Computed values

r²SCAN gives an O atom (bonded to 4 In; 3.55 Å from the defect) at an O vacancy (charge 0; the missing O was bonded to 4 In; nearest metals In at 1.9 Å, In at 2.2 Å, In at 2.3 Å, In at 2.7 Å and In at 3.9 Å) in amorphous In-Ga-Zn oxide (In:Ga:Zn = 4:1:1) (remark: such values missed their lab check; a learned potential made the glass) a ¹⁷O quadrupole coupling C_Q (eQV_zz/h) of 2.60 MHz and an EFG tensor asymmetry of 0.86. rev-vdW-DF2 gives the band of the Ge-B stretch of BH2 bonded to two Ge (the lower in wavenumber of 2 such; one mode per cell) at the reacting site after the step BH3(g) + H* → BH2* + H2(g) (at a surface Ge atom next to Ge) on H-capped (001) face of silicon with 2×1 periodicity (cell area 2.4 nm²) (remark: not checked against measurements; the product may have lower forms) an infrared intensity per cell for polarization perpendicular to the surface of 0.0 km/mol. ωB97X-D3(BJ) predicts that the gas-phase formation of W(CH₃)₅Br and CH₄ from W(CH₃)₆ and HBr by protonolysis has an activation entropy at 298 K and 1 bar relative to the separated reactants on the singlet surface of -167.7 J/(mol K) and a ZPE correction to the singlet barrier height measured from the isolated reactants of 9.9 kJ/mol. PBEsol gives the band of the Al-O stretch of OH bonded to Al (2 modes per cell) at the reacting site after the step O-H* + HfCl4 → O-HfCl3* + HCl on AlN(10-10) surface with each top-layer Al capped by one OH and each top-layer N by one H (cell area 0.9 nm²) (remark: not checked against measurements; the product may have lower forms; rough, from few k-points) an integrated IR absorption intensity per cell, summed over both in-plane polarisations of 49 km/mol. PBEsol on HSE06 geometries predicts that an Al-on-Si substitution adjacent to C on the Si site in 4H-SiC (4H polytype, charge 0, spin 1/2, on the quasi-cubic site of Si and the quasi-cubic site of Si, about C1 symmetry, nucleus: Al with 4 C at 1.95 to 2.16 Å, part of the defect, 2.16 Å from the atom with the most spin) has an e²qQ/h of ²⁷Al of 10.6 MHz and a N↑ − N↓ in the atom's Voronoi cell of 0.032 electrons. LAK on r2SCAN geometries predicts that an O atom (bonded to 3 In; 3.43 Å from the defect) at an O vacancy (charge +2; the missing O was bonded to 1 In, 2 Ga and 1 Zn; nearest metals In at 2.3 Å, Zn at 2.4 Å, Ga at 2.6 Å, Ga at 2.7 Å and Ga at 3.1 Å) in amorphous InGaZnO_x (In/Ga/Zn molar ratio 3/2/1) (remark: such values missed their lab check; a learned potential made the glass) has a ¹⁷O quadrupole coupling C_Q (eQV_zz/h) of 4.86 MHz. HSE06 gives interstitial Cl near the a-SiO₂/a-InGaZnO₄ interface (0.1 Å deep in the amorphous InGaZnO₄ measured from interface #2, number of bonds: 1 to O for charge +1 e, 1 to In and 1 to Si for charge -1 e) (remark: one site in one model; this method missed its lab check) an ε(+1/-1) − E_VBM, a-InGaZnO₄ of 1.48 eV, a CTL (+1/-1) depth below the a-InGaZnO₄ CBM of 1.14 eV, an ε(+1/-1) − E_VBM, a-SiO₂ of 2.64 eV and a CTL (+1/-1) depth below the a-SiO₂ CBM of 4.83 eV. HISS predicts that an undercoordinated Ge atom (three bonds to Si, one dangling bond) near the boundary between SiO₂ and the (001) surface of relaxed Si₀.₇₅Ge₀.₂₅ (0.5 Å into the Si0.75Ge0.25 from interface 2, total charge 0, reaction: Ge• + NH3 → Ge-NH2 + H) (remark: one path at one site in one model; the bonds that change differ from those named; the released atom ends up bonded, not free; an end point may not be fully relaxed; not checked against measurements) has a transition-state energy, E_TS, with the bare neutral dangling bond and NH₃ in the gas phase as the energy zero of 1.92 eV. PBEsol ΔSCF on r2SCAN+rVV10 geometries gives a C atom (in C2H6Ga; bonded to 3 H and Ga; one of 2 alike) of reacted GaMe3 (split into C2H6Ga (on Ge) and CH3 (on Si)) on buckled-dimer Si₀.₅Ge₀.₅(100)p(2×2) surface without adsorbates (adsorbed at a surface density of 0.82 × 10¹⁴ per cm²) (remark: not checked against measurements; one random arrangement of the alloy; other products may be lower) a chemical shift ΔE_b of the C 1s core level relative to C with 3 H and one Ga as bonded neighbours in an isolated Ga(CH3)3 molecule of -0.89 eV. r²SCAN gives an O vacancy near the interface of HfO₂/SiO₂ on the (001) surface of Si (amorphous SiO₂ at its second interface with HfO₂ (interface 3), 1.7 Å into the SiO₂, Si coordination 2) (remark: one site in one model; shallow levels aren't counted) a q for all E_F within the Si band gap of 0.00 e. HSE06 predicts that Si on the Hf site adjacent to an O-site vacancy in zircon-type HfSiO₄ (charge +1, spin 1/2, about Cs symmetry, nucleus: O with 2 Si at 1.65 to 1.98 Å and 1 Hf at 2.25 Å, 3.98 Å from the atom with the most spin) (remark: this charge is never the stable one) has a Fermi contact hyperfine coupling a_iso of ¹⁷O of -6.31 MHz, a ¹⁷O dipolar hyperfine coupling T (A∥ = a_iso + 2T) of -1.01 MHz, a C_Q(¹⁷O) of 5.18 MHz, an asymmetry parameter of the electric-field-gradient (EFG) tensor of 0.30, a N↑ − N↓ in the atom's Voronoi cell of 0.022 electrons and an integrated s spin density inside the atomic PAW sphere of 0.001 electrons. HSE06 predicts that a Ge-on-Y substitution adjacent to a H interstitial in cubic Y₂O₃ (Ia-3) (charge +1, spin 1/2, on the Y site with 6 O at a mean 2.28 Å, about C1 symmetry, nucleus: H with 1 O at 0.98 Å and 2 Y at 2.58 to 2.73 Å, part of the defect, 2.11 Å from the atom with the most spin) (remark: this charge is never the stable one) has a ¹H HFC A_xx (principal value of smallest magnitude) of 26.7 MHz, a middle principal ¹H HFC value by magnitude of -45.3 MHz and a ¹H principal hyperfine coupling constant (largest in magnitude) of -46.5 MHz.